First-principles data

DFT-PBE predicts that the (110) surface of Cd2V2O7 (space group C2/m) (10.9 Å film) has an electron affinity of 4.5 eV.
HSE06@PBE predicts that a two-dimensional structure of ZrSSe (space group P3m1, No. 156) (5-layer stack) (remark: doubtful: the k-mesh, or the interpolation on it, may be too coarse) has an electron affinity of 4.8 eV.
SCAN predicts that a two-dimensional structure of AlP has an electron affinity of 2.8 eV.
PBE+D3(BJ) gives a (11-20)-oriented surface of GeSiCSn (space group P3m1, No. 156) (7.4 Å thick film) an electron affinity of 4.2 eV.
DFT (LDA) gives a (100)-oriented surface of Mg5ZnO6 (space group C2/m, No. 12) (19.2 Å thick film) an electron affinity of 2.3 eV.
LAK gives a (11-20)-oriented surface of CsRbClI (space group R3m, No. 160) (5.1 Å thick film) an electron affinity of 1.3 eV.
HSE03 gives the (010) surface of GeSiN2O (space group Cm) (4.5 Å film) an electron affinity of 5.4 eV.
DFT-r2SCAN gives a two-dimensional structure of GeS2 (space group P42/nmc, No. 137) (layer number N = 1) an electron affinity of 4.0 eV.
DFT-PBEsol predicts that a (010)-oriented surface of GeSc2SeTe3 (space group Imm2, No. 44) (8.6 Å thick film) has an electron affinity of 4.1 eV.
DFT-PBEsol gives a two-dimensional structure of Al6Te3SeS2 (remark: doubtful) an electron affinity of 3.8 eV.
DFT-PBEsol gives a (001)-oriented surface of scheelite-type NaO4I (space group I41/a, No. 88) (14.7 Å thick film) an electron affinity of 6.2 eV.
As measured, SiO2 (amorphous) has an electron affinity of 0.9 eV (298 K). r2SCAN+D3(BJ) gives the (100) surface of stishovite (SiO2) (space group P42/mnm) (12.7 Å film) an electron affinity of 3.7 eV.